DFT results

Formula  Symmetry  Functional  Theoretical density [g/cc]  Energy relative to competing phases [meV per atom]  Cohesive energy [eV atom⁻¹]
Se2SrTe  Aea2, orthorhombic  r²SCAN+rVV10  5.15  84  3.60